First-principles data

| Formula | Space group | System | Theory | Remark | Result |
|---|---|---|---|---|---|
| oxygen vacancy with an added chlorine atom near the interface of orthorhombic HfO2(100) deposited on amorphous SiO2 | - | 0.3 Å from interface 1, on the orthorhombic HfO2 side | r²SCAN | one site in one model; includes a wider rearrangement of the stack; not checked against measurements | passivation ΔE (exothermic negative) for atom exchange with Cl2 molecules, Fermi level at mid-gap in orthorhombic HfO2 -1.45 eV; passivation reaction energy (negative if exothermic) from HCl, releasing 1/2 H2 (Fermi level at mid-gap of orthorhombic HfO2) -0.48 eV |
| CoCp2 adsorbed on bare Rh(111) | - | non-dissociative adsorption, θ = 1.01 nm⁻² | rev-vdW-DF2 | the same calculation in r2SCAN+rVV10 missed its lab check; partly dissociated, with a bond stretched by over 18% | binding energy to the surface (negative if bound) -2.88 eV |
| reaction Ru(cymene)(tmm)* → Ru(cyclo[C(C(CH3)2)CHCHC(CH3)CHCH])(tmm)* + H* on Ru(0001) precovered with 7.5 O per nm² | - | 1.59 nm² cell, cymene: p-cymene, tmm: trimethylenemethane | optB88-vdW//rev-vdW-DF2 | the same calculation in rev-vdW-DF2 missed its lab check on clean surfaces' barriers; the barrier may be too high, as the path starts above the reactants' lowest state | activation barrier relative to the adsorbed reactant 1.44 eV; transition-state destabilisation relative to the clean surface, both energies referenced to the gas (positive = less stable) 1.16 eV |
| NiSi(010) slab with one Ga atom substituted at the Si site 1.6 Å below its Ni/Si-terminated surface | - | b < a < c setting | r2SCAN+rVV10 on rescaled rev-vdW-DF2 geometries | the same calculation in rev-vdW-DF2 missed its lab check on pure metals | ΔE_sub (Ga from GaH3(g) − 3/2 H2(g), Si to Si(s)) -1.11 eV; E_segr from a like site at 5.0 Å depth to this site (negative if exothermic) 0.17 eV |
| gaseous AlBrI2 | - | name: bromodiiodoaluminium | binary-encounter-Bethe (BEB) theory on G0W0 levels//ωB97X-D3(BJ) | not checked against measurements | k_ion (Maxwellian electrons, kBT = 2 eV) 7.3e-16 m³/s; k_ion (Maxwellian electrons, kBT = 3 eV) 5.8e-15 m³/s; k_ion (Maxwellian electrons, kBT = 5 eV) 3.5e-14 m³/s; k_ion (Maxwellian electrons, kBT = 10 eV) 1.6e-13 m³/s |
| hydroxylated wurtzite ZnO(10-10), with 3.0 terminal OH, 3.0 bridging OH and 3.0 H2O per nm² | - | reaction O-H* + SiH2(NEt2)2 → O-SiH2(NEt2)* + HNEt2 (first ligand exchange), 1.34 nm² cell | r2SCAN+rVV10 | not checked against measurements | adsorption energy before reaction, E(adsorbed) − E(separated) -0.89 eV; reaction energy from separated reactants to separated products 0.15 eV; reaction energy ΔE, separated reactants → separated products, at the most favorable site found -1.02 eV |
| tetragonal Ta | P42/mnm, No. 136 | H interstitial, alternative low-energy site, H coordinated by 4 Ta, 1.93 Å from the nearest ideal Ta position | r²SCAN | - | nearest H–Ta separation 1.97 angstrom |
| non-crystalline SiO2 bearing 4.1 fluorine atoms per nm² | - | etch step (*O)3SiF + CHF3(g) → (*O)2SiF2 + *OCHF2 (CHF3 breaking the Si-O back bond), reacting Si: initial d(Si-F) = 1.56 Å, d(Si-O) = 1.61, 1.62, 1.64 Å, 1.64 Å bond broken, 1.45 nm² supercell | r2SCAN+rVV10 | this method missed its lab check on barriers; a lower path may exist; one patch of a glass that a learned potential made; one site of one small amorphous model; the surface is metastable, as it has a lower form | barrier height ΔE‡ above the adsorbed pre-reaction complex 2.85 eV; E(TS) − E(separated reactants) 2.45 eV; reverse barrier 3.80 eV; effective activation energy Ea,eff (greatest rise from any state to any later state) 2.85 eV |
| amorphous Ga-Zn oxide (Ga:Zn = 2:1) | - | Ga atom (bonded to 4 O and 1 H; to 5 O without the defect; 1.76 Å from the defect) at an O vacancy holding two H (charge +2; as one H on metal and a hydroxyl; the missing O was bonded to 2 Ga and 2 Zn; nearest metals Ga at 1.9 Å, Zn at 1.9 Å, Ga at 2.4 Å, Zn at 2.5 Å and Zn at 3.3 Å) | HSE06 on r2SCAN geometries | such values missed their lab check; a learned potential made the glass; the sign means little, as η is near 1 | ⁷¹Ga quadrupole coupling constant (C_Q) -18.2 MHz |
| C-type Y2O3 | - | Sb at the Y position, 6-fold O-coordinated Y site, mean distance 2.28 Å, total magnetic moment 0 μB for q = -2 and 1 μB for q = -3 | HSE | it has rearranged away from the named sites; one charge is never the lowest (negative U); one vibration describes it poorly; the host also self-traps holes; from an extrapolated curve; such barriers missed their lab check, and real ones can be far lower | Marcus barrier for hole capture in charge state -3 1.74 eV |
| a 6-atom Fe cluster on bare RuO2(110) | - | unreacted with the surface | RPBE | the same calculation in r2SCAN+rVV10 missed its lab check; rests on an intact structure that is metastable against reacting with the surface; the slab's magnetism may be an artefact | energy difference between heaped or upright and flat-lying structures (former minus latter) 0.00 eV |
| amorphous oxide with a metal composition of In:Ga:Zn = 3:1:1 | - | Ga atom (bonded to 4 O and 1 H; to 4 O without the defect; 2.04 Å from the defect) at an O vacancy with one H 2.8 Å away (charge -1; as H on metal; the missing O was bonded to 3 In; the metals nearest to the vacant site are In at 1.6 Å, In at 1.8 Å, In at 2.3 Å, In at 3.2 Å and Ga at 3.6 Å) | HSE06 on r2SCAN geometries | such values missed their lab check; a learned potential made the glass; it may ionize in a larger cell; metals trap two of the electrons, and in HSE06 such forms are almost never as stable as charge +1 | ⁷¹Ga quadrupole coupling constant (C_Q) 17.1 MHz |
| α-Al2O3 | R-3c | La on Al's site next to interstitial Cu, charge 0, spin 1/2, about C1 symmetry, nucleus: Cu with 3 O at 1.95 to 2.00 Å and 1 Al at 2.17 Å, part of the defect and with the most spin | HSE | not checked against measurements; this charge is never the stable one | e²Qq/h for ⁶³Cu 14.7 MHz; EFG asymmetry (Vxx − Vyy)/Vzz 0.38 |
| three-N-backbonded Ga dangling bond plus SH near the interface between SiO2 and the polar faces of GaN | - | at a depth of 0.6 Å in GaN, measured from interface 1 between its Ga face (0001) and SiO2 | TASK | one site in one model; a metastable level in HSE06; a lower structure may be missing; the passivant also bonds to other atoms; a nearby site is lower; a lower state of another sort isn't counted; its depth differs with its charge; the same calculation in HSE06 missed its lab check | Et − Ev (+2/+1), GaN 0.28 eV |
| the gas-phase ligand exchange TaH3Cp2 + SiH3N(CH3)2 → TaH2(N(CH3)2)Cp2 + SiH4 | - | - | ωB97X-D3(BJ) | - | new Ta–N bond length in the first product 2.09 angstrom; Mayer bond order of the first product's new tantalum–nitrogen bond 0.94; Hirshfeld charge q(Ta) in the first product 0.39 e; Si–H internuclear separation for the new bond in the second-listed product 1.48 angstrom; BO_Mayer(Si–H) of the new bond in product 2 0.96; Hirshfeld charge of the silicon atom in the second product 0.29 e |
| BSG dielectric containing four boron atoms per 15 silicon atoms (represented by Si30B8O72) | - | reaction B-O + H2 → B-H + H-O of one molecule with one B-O bond, local environment of one typical 1.37 Å bond: 3 O around the attacked B, 1 B and 1 Si around the departing O, with a 118° bond angle at the latter | r2SCAN+rVV10 | this method missed its lab check on reaction energies; the glass is a bond-switching model; the attacked bond doesn't fully break | change in Gibbs free energy on reaction at 1 bar per gaseous species and 25 °C 1.58 eV; change in Gibbs free energy on reaction at 1 bar per gaseous species and 400 °C 2.07 eV; change in Gibbs free energy on reaction at 1 bar per gaseous species and 900 °C 2.72 eV |
| a shorted capacitor of wurtzite Al0.67Sc0.33N (0001) between Ti-ended TiN(111) electrodes | - | 8 cation planes thick, ordered alloy with zigzag chains of the rarer cation, rock-salt TiN strained to fit the film, abrupt single-domain model, polarized from bottom to top, with one added H atom in the top electrode, one per 55 Å², neutral cell | PBEsol on r2SCAN+rVV10 geometries | not checked against measurements; the electrode is strained by up to 5.6% | incorporation energy of the added H relative to H2 at 0 K, uncorrected 2.54 eV |
| splitting of surface-bound Si2H6 into surface-bound SiH3SiH2 and H on the Co/Si-terminated (100) face of CoSi already carrying 3.4 CO adsorbates per square nanometer | - | simulation cell of 1.17 nm² in the surface plane | optB88-vdW//rev-vdW-DF2 | the same calculation in rev-vdW-DF2 missed its lab check on clean surfaces' barriers; no saddle was found on the path | proposed-path E_max relative to infinitely separated product adsorbates 0.44 eV; E_max of the proposed path vs. gas-phase reactant -2.13 eV |
| zinc-blende GaAs | F-43m | C on As's site next to a vacancy of As, net spin 0 μB at charge 0 and 1 μB at charge -1, in a metastable form at charge 0 | DD-r2SCAN | one charge is never the lowest (negative U); such barriers missed their lab check, and real ones can be far lower | electron capture barrier Eb (classical, CCD, initial charge state q = 0) 0.02 eV; Marcus electron-capture barrier, q = 0 0.01 eV |
| Al diffusion along the coherent interface of Cu(111) with two sheets of h-BN | - | matched at 1:1 surface cells, rotated by 0°, BN strained by 0.7% and 0.7% | RPBE+D4 | the same calculation in r2SCAN missed its lab check; an idealized interface | vacancy-mediated migration barrier of substitutional Al on Cu sites along [-101], as an Al–vacancy pair 0.74 eV; vacancy-mediated migration barrier of substitutional Al on Cu sites along [1-21], as an Al–vacancy pair 0.74 eV; Em^[-101] (Al interstitial/interstitialcy) 1.09 eV; Em^[1-21] (Al interstitial/interstitialcy) 1.09 eV |
| reaction NH* → H* + N* on Al/Co-terminated CoAl(110) precovered with 14.3 Al per nm² | - | simulation cell of 0.91 nm² in the surface plane | RPBE//rev-vdW-DF2 | - | activation barrier relative to the adsorbed reactant 1.72 eV; transition-state destabilisation relative to the clean surface, both energies referenced to the gas (positive = less stable) -0.54 eV |
| hydroxylated monoclinic HfO2(-111), with 2.3 terminal OH and 2.3 bridging OH per nm² | - | band of the Hf-O stretch of OH bonded to two Hf (mixed with the antisymmetric Hf-O stretch of O bonded to four Hf; antisymmetric Hf-O stretch of O bonded to C and two Hf; one mode per cell) at the reacting site after the step O-H* + Hf(OMe)4 → O-Hf(OMe)3* + MeOH, 1.3 nm² cell | GGA-PBEsol | not checked against measurements; the product may have lower forms; less sure, as it couples to atoms that were held | out-of-plane IR intensity per cell 6.1 km/mol |
| gas-phase oxidative addition Rh(C2H4)(acac) + N2H4 → Rh(C2H4)(acac)(NH2)2 | - | acac: acetylacetonate | r2SCAN-D4//ωB97X-D3(BJ) | the same calculation in ωB97M-V missed its lab check on activation energies; spin-contaminated | singlet TS enthalpy relative to isolated reactants (T = 298 K) -9.8 kJ/mol |
| electron-impact dissociative ionization of gaseous Nb(tBu)Cl4 to NbCl4⁺ and neutral tBu, with 2 electrons leaving | - | - | ωB97M-V//ωB97X-D3(BJ) | not checked against measurements | thermochemical threshold at 0 K 9.04 eV |